* 3C-gallium(III) phosphide, Sb_Ga, most stable geometry for each charge state: DFT (r2SCAN) (remark: not checked against measurements) trace of the relaxation volume tensor for q = +1, EF at the VBM 16.2 Å3, relaxation volume in charge state +1 with the Fermi level at the conduction band minimum 13.1 Å3, change in formation energy per unit tensile biaxial strain in the (001) plane for charge state +1 with the Fermi level at the valence band maximum -102 meV/%, dE_f/dε (uniaxial stress ∥ [110], tensile ε > 0, q = +1, EF = E_VBM) -50 meV/%
* cubic Y2O3 (space group Ia-3), interstitial Ca, in the lowest form on its migration path: hybrid DFT (HSE06) (remark: not checked against measurements) trace of the relaxation volume tensor for q = +2, EF at the VBM 10.8 Å3, relaxation volume in charge state +2 with the Fermi level at the conduction band minimum 20.0 Å3
* zinc-blende indium(III) phosphide, Ga_P, most stable geometry for each charge state: DFT (r2SCAN) trace of the relaxation volume tensor for q = -1, EF at the VBM 8.5 Å3, relaxation volume in charge state -1 with the Fermi level at the conduction band minimum -5.2 Å3, change in formation energy per unit tensile biaxial strain in the (001) plane for charge state -1 with the Fermi level at the valence band maximum -33 meV/%, dE_f/dε for uniaxial stress ∥ [110] (ε > 0 in tension, q = -1, EF = E_VBM, min. over orientations) -16 meV/%, maximum strain derivative of the defect formation energy over orientations, uniaxial tension along [110], charge state -1, Fermi level at the VBM -16 meV/%
* zinc-blende ZnS (space group F4̄3m), Cr_Zn, most stable geometry for each charge state: DD-r2SCAN (remark: not checked against measurements) trace of the relaxation volume tensor for q = +1, EF at the VBM 4.1 Å3, relaxation volume in charge state +1 with the Fermi level at the conduction band minimum 14.0 Å3, minimum dE_f/dε over defect orientations for biaxial tensile strain in the (001) plane, q = +1, EF at the VBM -45 meV/%, (dE_f/dε_∥)_max over orientations, (001) biaxial strain, tension positive, q = +1, EF = E_VBM -2 meV/%, dE_f/dε for uniaxial stress ∥ [110] (ε > 0 in tension, q = +1, EF = E_VBM, min. over orientations) -46 meV/%, maximum strain derivative of the defect formation energy over orientations, uniaxial tension along [110], charge state +1, Fermi level at the VBM -1 meV/%
* face-centered cubic gold, V_Au-Zn_Au pair, ground-state configuration along the migration path: DFT (r2SCAN) (remark: a rival form or path lies close; the same calculation in PBEsol missed its lab check) relaxation volume -10.9 Å3
* wurtzite gallium(III) nitride, Mg_Ga-F_N pair, most stable geometry for each charge state: hybrid DFT (HSE06) (remark: not checked against measurements) trace of the relaxation volume tensor for q = +1, EF at the VBM 7.3 Å3, relaxation volume in charge state +1 with the Fermi level at the conduction band minimum 13.4 Å3, change in formation energy per unit tensile biaxial strain in the (001) plane for charge state +1 with the Fermi level at the valence band maximum -171 meV/%, dE_f/dε for uniaxial stress ∥ [100] (ε > 0 in tension, q = +1, EF = E_VBM, min. over orientations) -68 meV/%, maximum strain derivative of the defect formation energy over orientations, uniaxial tension along [100], charge state +1, Fermi level at the VBM -53 meV/%
* bixbyite indium sesquioxide, Mg_In-Mg_In pair, most stable geometry for each charge state: hybrid DFT (HSE06) (remark: not checked against measurements) relaxation volume of the defect with charge 0 -7.3 Å3, (dE_f/dε_∥)_min over orientations, (001) biaxial strain, tension positive, q = 0 38 meV/%, upper bound over defect orientations of the formation energy change per unit tensile biaxial strain in the (001) plane, defect charge 0 162 meV/%, lowest slope of formation energy vs. tensile strain among defect orientations, uniaxial stress along [110], charge 0 7 meV/%, dE_f/dε for uniaxial stress ∥ [110] (ε > 0 in tension, q = 0, max. over orientations) 85 meV/%
* diamond cubic elemental silicon (space group Fd3̄m), Sb_Si-Pt_Si pair, most stable geometry for each charge state: hybrid DFT (HSE06) (remark: the spin is unsure) relaxation volume of the defect with charge 0 10.3 Å3, (dE_f/dε_∥)_min over orientations, (001) biaxial strain, tension positive, q = 0 -149 meV/%, upper bound over defect orientations of the formation energy change per unit tensile biaxial strain in the (001) plane, defect charge 0 -44 meV/%, lowest slope of formation energy vs. tensile strain among defect orientations, uniaxial stress along [110], charge 0 -96 meV/%, dE_f/dε for uniaxial stress ∥ [110] (ε > 0 in tension, q = 0, max. over orientations) 31 meV/%
* ordered Hf₀.₅Zr₀.₅O₂ (space group Pc), W_Hf-Sr_Hf pair, ordered alloy, lowest-energy configuration for each charge state: DD-r2SCAN (remark: not checked against measurements) trace of the relaxation volume tensor for q = -2, EF at the VBM 12.8 Å3, relaxation volume in charge state -2 with the Fermi level at the conduction band minimum 8.5 Å3
* orthorhombic titanium disilicide (TiSi₂) (space group Cmcm), interstitial B (Bᵢ) diffusion, (010)-plane migration, highest saddle, B onto a Si site with Si pushed out, B neighbouring 3 Si and 3 Ti, Si displaced from lattice positions: DFT (r2SCAN) (remark: rough, from a coarse k-mesh) relaxation volume 10.2 Å3
* cubic IrAl (space group Pm3̄m), Al vacancy (V_Al) diffusion, self-diffusion: DFT (r2SCAN) relaxation volume in the lowest-energy state -7.3 Å3, V_rel (saddle point) 0.3 Å3
* β-gallia (space group C2/m), C_O-Be_Ga pair, most stable geometry for each charge state: DD-r2SCAN (remark: not checked against measurements) trace of the relaxation volume tensor for q = +3, EF at the VBM 5.1 Å3, relaxation volume in charge state +3 with the Fermi level at the conduction band minimum 26.6 Å3, change in formation energy per unit tensile biaxial strain in the (001) plane for charge state +3 with the Fermi level at the valence band maximum 139 meV/%, dE_f/dε (uniaxial stress ∥ [100], tensile ε > 0, q = +3, EF = E_VBM) 131 meV/%
* monoclinic hafnium dioxide, Sr_Hf-Ba_Hf pair, most stable geometry for each charge state: DD-r2SCAN (remark: the pair may not be bound; not checked against measurements) trace of the relaxation volume tensor for q = -4, EF at the VBM 21.8 Å3, relaxation volume in charge state -4 with the Fermi level at the conduction band minimum 16.8 Å3, change in formation energy per unit tensile biaxial strain in the (001) plane for charge state -4 with the Fermi level at the valence band maximum -733 meV/%, dE_f/dε (uniaxial stress ∥ [100], tensile ε > 0, q = -4, EF = E_VBM) -237 meV/%
* cubic boron monoarsenide, V_B-Zr_B pair, ground-state configuration along the migration path: hybrid DFT (HSE06) (remark: a rival form or path lies close; not checked against measurements) trace of the relaxation volume tensor for q = -2, EF at the VBM 16.7 Å3, relaxation volume in charge state -2 with the Fermi level at the conduction band minimum 18.9 Å3
* wurtzite ZnO (space group P63mc), Na on Zn's site next to S on O's site, in its lowest form at each charge: DFT (r2SCAN) (remark: not checked against measurements) trace of the relaxation volume tensor for q = +3, EF at the VBM 27.8 Å3, relaxation volume in charge state +3 with the Fermi level at the conduction band minimum 32.7 Å3, change in formation energy per unit tensile biaxial strain in the (001) plane for charge state +3 with the Fermi level at the valence band maximum -207 meV/%, dE_f/dε for uniaxial stress ∥ [100] (ε > 0 in tension, q = +3, EF = E_VBM, min. over orientations) -66 meV/%, maximum strain derivative of the defect formation energy over orientations, uniaxial tension along [100], charge state +3, Fermi level at the VBM -32 meV/%
* 4H-carborundum (space group P6₃mc), pair made of vanadium incorporated on the Si sublattice and F incorporated on the C sublattice, most stable geometry for each charge state: DD-r2SCAN (remark: not checked against measurements) trace of the relaxation volume tensor for q = +2, EF at the VBM 8.0 Å3, relaxation volume in charge state +2 with the Fermi level at the conduction band minimum 9.0 Å3, change in formation energy per unit tensile biaxial strain in the (001) plane for charge state +2 with the Fermi level at the valence band maximum -298 meV/%, dE_f/dε for uniaxial stress ∥ [100] (ε > 0 in tension, q = +2, EF = E_VBM, min. over orientations) -121 meV/%, maximum strain derivative of the defect formation energy over orientations, uniaxial tension along [100], charge state +2, Fermi level at the VBM -118 meV/%
* argutite (germanium oxide), Hg_Ge, most stable geometry for each charge state: DFT (r2SCAN) (remark: not checked against measurements) trace of the relaxation volume tensor for q = -1, EF at the VBM 16.7 Å3, relaxation volume in charge state -1 with the Fermi level at the conduction band minimum 8.4 Å3
* beta-trisilicon tetranitride (space group P6₃/m), Hf_Si-Hf_Si pair, most stable geometry for each charge state: DD-r2SCAN (remark: not checked against measurements) trace of the relaxation volume tensor for q = -1, EF at the VBM 25.1 Å3, relaxation volume in charge state -1 with the Fermi level at the conduction band minimum 22.8 Å3
* V2N (space group P-31m), O migration by the interstitial mechanism, at the highest saddle for diffusion in three dimensions, O next to 6 V, host N displaced off the lattice sites: DFT (r2SCAN) (remark: rough, from a coarse k-mesh) relaxation volume 7.4 Å3
* zinc-blende gallium(III) arsenide (space group F4̄3m), Os_Ga, most stable geometry for each charge state: DD-r2SCAN trace of the relaxation volume tensor for q = +1, EF at the VBM -1.2 Å3, relaxation volume in charge state +1 with the Fermi level at the conduction band minimum 16.9 Å3, change in formation energy per unit tensile biaxial strain in the (001) plane for charge state +1 with the Fermi level at the valence band maximum 7 meV/%, dE_f/dε (uniaxial stress ∥ [110], tensile ε > 0, q = +1, EF = E_VBM) 3 meV/%
* CuAu-I ordered InGaAs2 (space group P-4m2), S on As's site next to Zn on Ga's site, an ordered alloy, in its lowest form at each charge: DFT (r2SCAN) (remark: not checked against measurements) relaxation volume of the defect with charge 0 -5.0 Å3, dE_f/dε for biaxial strain in the (001) plane, tension positive, q = 0 12 meV/%, formation energy change per unit tensile strain under uniaxial stress along [100] (tetragonal axes), lowest value over orientations, q = 0 1 meV/%, formation energy change per unit tensile strain under uniaxial stress along [100] (tetragonal axes), highest value over orientations, q = 0 10 meV/%
* α-aluminium oxide, Zn_Al-Ge_Al pair, most stable geometry for each charge state: hybrid DFT (HSE06) (remark: not checked against measurements) trace of the relaxation volume tensor for q = +1, EF at the VBM 5.9 Å3, relaxation volume in charge state +1 with the Fermi level at the conduction band minimum 14.1 Å3
* m-zirconium oxide, Hfᵢ, ground-state configuration along the migration path: DFT (r2SCAN) (remark: a rival form or path lies close; energies and stresses disagree on it; not checked against measurements) trace of the relaxation volume tensor for q = +2, EF at the VBM 15.7 Å3, relaxation volume in charge state +2 with the Fermi level at the conduction band minimum 16.0 Å3
* zinc-blende gallium(III) antimonide, V_Ga, most stable geometry for each charge state: DFT (r2SCAN) (remark: not checked against measurements) trace of the relaxation volume tensor for q = -3, EF at the VBM -20.5 Å3, relaxation volume in charge state -3 with the Fermi level at the conduction band minimum -88.3 Å3, change in formation energy per unit tensile biaxial strain in the (001) plane for charge state -3 with the Fermi level at the valence band maximum 79 meV/%, dE_f/dε (uniaxial stress ∥ [110], tensile ε > 0, q = -3, EF = E_VBM) 38 meV/%
* hexagonal vanadium disilicide (VSi₂) (space group P6₂22), Oᵢ, energetically preferred site, O with 2 Si and 2 V neighbors: DFT (r2SCAN) (remark: rough, from a coarse k-mesh) relaxation volume 11.4 Å3
* bcc elemental iron, Pd_Fe: DFT (PBEsol) (remark: the same calculation in RPBE missed its lab check) relaxation volume 6.4 Å3, dE_f/dε for biaxial strain in the (110) plane, tension positive -111 meV/%, ∂E_form/∂ε for [100] uniaxial loading with free lateral relaxation, tensile strain positive -27 meV/%
* w-aluminium nitride, Ti_Al-Sc_Al pair, most stable geometry for each charge state: hybrid DFT (HSE06) (remark: not checked against measurements) relaxation volume of the defect with charge 0 11.4 Å3, dE_f/dε for biaxial strain in the (001) plane, tension positive, q = 0 -335 meV/%, lowest slope of formation energy vs. tensile strain among defect orientations, uniaxial stress along [100], charge 0 -132 meV/%, dE_f/dε for uniaxial stress ∥ [100] (ε > 0 in tension, q = 0, max. over orientations) -112 meV/%
* cubic cobalt disilicide (CoSi₂) (space group Fm3̄m), Hᵢ, energetically preferred site, H with 1 neighboring Co: DFT (r2SCAN) (remark: rough, from a coarse k-mesh) relaxation volume 2.3 Å3
* MgO (space group Fm-3m), Li on Mg's site next to a vacancy of Mg, in the lowest form on its migration path: DFT (PBEsol) (remark: the pair may not be bound; a rival form or path lies close; not checked against measurements) trace of the relaxation volume tensor for q = -3, EF at the VBM 6.3 Å3, relaxation volume in charge state -3 with the Fermi level at the conduction band minimum -23.0 Å3
* rutile stannic oxide (space group P4₂/mnm), Heᵢ, ground-state configuration along the migration path: DFT (PBEsol) (remark: not checked against measurements) relaxation volume of the defect with charge 0 2.4 Å3
* orthorhombic molybdenum mononitride (MoN) (space group Pnma), Cl trapped at a vacancy of N, Cl coordinated by 6 Mo and 7 N: DFT (r2SCAN) (remark: rough, from a coarse k-mesh) relaxation volume 10.3 Å3
* diamond (carbon), Be_C-B_C pair, most stable geometry for each charge state: DFT (r2SCAN) trace of the relaxation volume tensor for q = -1, EF at the VBM 5.9 Å3, relaxation volume in charge state -1 with the Fermi level at the conduction band minimum 5.0 Å3, change in formation energy per unit tensile biaxial strain in the (001) plane for charge state -1 with the Fermi level at the valence band maximum -294 meV/%, dE_f/dε for uniaxial stress ∥ [110] (ε > 0 in tension, q = -1, EF = E_VBM, min. over orientations) -203 meV/%, maximum strain derivative of the defect formation energy over orientations, uniaxial tension along [110], charge state -1, Fermi level at the VBM -87 meV/%